Calculations on CsCuC2 (space group P4/mmm) with rev-vdW-DF2 (remark: doubtful) yield a hole mass (harmonic mean over directions) of 0.970 m_e.
Calculations on Na2CaCd2Te4 (space group No. 12) with PBEsol yield a hole mass (harmonic mean over directions) of 0.400 m_e.
Calculations on Zn2Al3GaO8 (space group No. 166) with r2SCAN (remark: doubtful) yield a hole mass (harmonic mean over directions) of 0.912 m_e.
Calculations on MgCdZnS3 (space group Imm2) with rev-vdW-DF2 yield a hole mass (harmonic mean over directions) of 0.473 m_e.
Calculations on BaRaZrSnO6 (space group No. 216) with LAK (remark: doubtful) yield a hole mass (harmonic mean over directions) of 1.321 m_e.
Calculations on Al4AsP3 (space group No. 38) with r2SCAN yield a hole mass (harmonic mean over directions) of 0.352 m_e.
Calculations on Ac4N2O2BrCl (space group C222) with r2SCAN (remark: doubtful) yield a hole mass (harmonic mean over directions) of 1.427 m_e.
With r2SCAN+D3(BJ)-ATM, we obtain for Mg2Ge3O8 (space group No. 12) a hole mass (harmonic mean over directions) of 2.681 m_e.
With rev-vdW-DF2, we obtain for Li2Ag2TiS4 (space group No. 121) a hole mass (harmonic mean over directions) of 0.791 m_e.
With rVV10, we obtain for K2ThBr6 (space group No. 162) (remark: doubtful) a hole mass (harmonic mean over directions) of 1.229 m_e.
Calculations on Hf3SSe5 (space group No. 156) with rVV10 yield a hole mass (harmonic mean over directions) of 0.263 m_e, a shear modulus (Hill average) of 23.58 GPa, a Young's modulus (Hill average) of 58.24 GPa, an elastic constant C11 of 116.7 GPa and an elastic constant C12 of 24.50 GPa.
With PBEsol+D3(BJ), we obtain for Cs2Hg2Br2ICl3 (space group No. 6) (remark: doubtful) a hole mass (harmonic mean over directions) of 1.722 m_e.
With r2SCAN, we obtain for K2ZrClI3Br2 (space group Cm) (remark: doubtful) a hole mass (harmonic mean over directions) of 1.240 m_e.
Calculations on KLuTe2 (space group No. 166) with WC yield a hole mass (harmonic mean over directions) of 0.293 m_e.
With TASK, we obtain for Ca2SnTe3 (space group Immm) a hole mass (harmonic mean over directions) of 0.290 m_e.
With r2SCAN, we obtain for AgAuCuPSe4 (space group I-4) (remark: doubtful: the gap is so narrow that the bands may be inverted) a hole mass (harmonic mean over directions) of 0.104 m_e.
Calculations on Ca3Sc4O9 (space group No. 146) with PBEsol (remark: doubtful) yield a hole mass (harmonic mean over directions) of 1.282 m_e.
Calculations on TaPtGa (space group F-43m) with SCAN (remark: doubtful) yield a hole mass (harmonic mean over directions) of 0.482 m_e.
Calculations on LiRhS2 (space group No. 166) with r2SCAN yield a hole mass (harmonic mean over directions) of 1.574 m_e.
Calculations on Be2Si2PBi3 (space group No. 5) with r2SCAN-L yield a hole mass (harmonic mean over directions) of 0.155 m_e.
With rMS-RPBEl, we obtain for BaMoPO6 (space group No. 149) (remark: not the ground state; doubtful) a hole mass (harmonic mean over directions) of 2.608 m_e.
Calculations on CuCNSe (space group No. 186) with r2SCAN yield a hole mass (harmonic mean over directions) of 0.581 m_e.
With BEEF-vdW, we obtain for BiSAt (space group No. 11) (remark: doubtful) a hole mass (harmonic mean over directions) of 1.086 m_e.
With r2SCAN+SOC, we obtain for Mg4N2BrI (space group No. 166) a hole mass (harmonic mean over directions) of 0.343 m_e.